DFT results

According to DFT (LDA), the Zr3GeO(110) surface (Cmcm) (10.1 Å thick layer) has a near-Fermi-level density of states (DOS, window half-width ≈ 0.2 eV) of 0.744 states/eV per atom.
At the mBEEF level, a neutral In interstitial in InGaAl3P5 (Cm) (30-atom cell, from the pure elements) (remark: doubtful: it includes the strain energy of another functional's geometry) shows a formation energy of 5.12 eV.
According to DFT-HSE06, C15 LaIr2 has a computed E_gap of 0.00 eV. Experimentally, it has a band gap of 0 eV (a metal, no gap).
According to HISS, a (100)-cut slab of LaIr2Al2 (about 8 Å thick, orientation given in the ordered crystal's axes, with cadmium in place of the outermost aluminum) has a near-Fermi-level density of states (DOS, window half-width ≈ 0.2 eV) of 0.350 states/eV per atom.
At the DFT-r2SCAN level, a boron atom occupying a zinc lattice site in ZnGaAlS4 (I-4) (on 1 of 5 sublattice sites) shows an a of 5.195 angstrom, a mean dopant-site bond length (CN = 4) of 1.975 angstrom and an atomic volume change ΔΩ/Ω0 of -2.932 %.
According to DFT-r2SCAN, a neutral V vacancy in perovskite KVF3 (Pm-3m) (40-atom cell) (remark: not the ground state) has a total spin moment ms of the cell of 19 μB and a largest local magnetic moment (spin contribution) of 2.307 μB.
According to sX-LDA, NpOI (P4/nmm) has a largest local magnetic moment (spin contribution) of 3.990 μB.
At the DFT-PBEsol level, a (110) film of Mg3PdZn (about 9 Å thick (on the ordered crystal's own axes), with Al for the outermost Mg) shows a WF of 3.93 eV.
At the DFT-r2SCAN level, a neutral tin self-interstitial in ScZrSnC (P-6m2) (simulation box of 32 atoms) shows a near-Fermi-level density of states (DOS, window half-width ≈ 0.4 eV) of 0.338 states/eV per atom.
At the DFT-r2SCAN level, the (010) surface of Ag5BiTe6 (C2/m) (6.2 Å film) shows a WF of 4.87 eV.
At the DFT-PBEsol level, Ag substituting for Fe in L12 Fe3Pt (Pm-3m) (1 in 24) shows a substitution energy E_sub of 0.79 eV.
According to MGGAC, a strontium atom occupying a calcium lattice site in a sheet of CaHI (12.5% Sr substitution) has an ionization potential (IP) of 7.25 eV.
According to DFT (LDA), the (100) surface of InAu2Sb (Pmmn) (4.3 Å film) has a computed E_gap of 0.00 eV.
According to r²SCAN+rVV10, the CaScSe2(100) surface (P4/nmm) (6.0 Å thick layer) has a WF of 2.93 eV.
According to DFT-PBEsol, TaNbSn4 (I422) has a near-Fermi-level density of states (DOS, window half-width ≈ 0.4 eV) of 0.584 states/eV per atom and a ΔE_mix vs. I4/mcm TaSn2 and I4/mcm NbSn2 of -1.269 meV per atom.
At the r²SCAN+rVV10 level, Sb substituting for Sn (site 2 of 2) in Sn2BiTaO6 (R3) (1 in 8) shows an a of 5.527 angstrom, a unit-cell parameter c of 19.68 angstrom, a mean dopant-site bond length (CN = 3) of 2.022 angstrom and an atomic volume change ΔΩ/Ω0 of -1.700 %.